At the GGA-PBEsol level, the rhombohedral ordered Ba0.5Sr0.5F2 (11-20) surface [No. 166] (slab thickness = 4.3 Å) shows a surface energy σ of 0.56 J m-2.
According to GGA-PBEsol, a neutral V(Ga) center in calcite-type gallium orthoborate (supercell of 40 atoms) has a computed width of the largest electronic gap close to EF of 4.242 eV and a computed energy gap between occupied and unoccupied states of 0.000 eV.
At the GGA-PBE level, a (10-10) film of NiCdSn2 (about 7 Å thick (on the ordered crystal's own axes), with Pb for the outermost Sn) shows a vacuum work function of 3.88 eV.
According to GGA-PBE, trigonal PbAs2O6 [No. 162] has a computed width of the largest electronic gap close to EF of 2.482 eV and a computed energy gap between occupied and unoccupied states of 2.482 eV.
According to GGA-PBE, a Pb(Ga) center in tetragonal ordered Sc0.25Ga0.5Al0.25N [No. 111] (1/8 substitution) has a computed width of the largest electronic gap close to EF of 1.435 eV and a computed energy gap between occupied and unoccupied states of 0.000 eV.
According to GGA-PBEsol, a Pb(Ti) center (site 2 of 4) in monoclinic Ti6CN5 [No. 10] (1/12 substitution) (remark: doubtful: it includes the strain energy of another functional's geometry) has a substitution energy E_sub of 9.31 eV.
According to GGA-PBEsol, the hexagonal CoCu (11-20) surface [No. 187] (slab thickness = 7.4 Å) has an average nearest-neighbour interatomic distance of 2.360 angstrom, a height difference between the highest and lowest nuclei in the film of 6.150 angstrom and a min. internuclear distance of 2.296 angstrom.
At the GGA-PBE level, ErYFe4 [F-43m] shows an a of 7.233 angstrom.
According to vdW-DF2, a neutral N interstitial in YSc4N5 [R-3m] (30-atom cell) has a computed energy gap between occupied and unoccupied states of 0.000 eV.
At the PET-OMAD-S (machine-learned potential) level, Zn5S4Se [Cm] shows a volume per atom of 19.8 Å³/atom.
According to GGA-PBEsol, the (001) surface of MoOSe [P213] (5.6 Å film) (remark: doubtful: the cells may differ in a second way, such as a distortion that only some of them made, so their differences needn't come from the stated change) has a D(E) averaged from about 0.2 eV below to about 0.2 eV above EF of 0.519 states/eV per atom.
At the revTPSS level, orthorhombic TiVO4 [No. 31] shows a maximum local spin moment of 0.898 μ_B.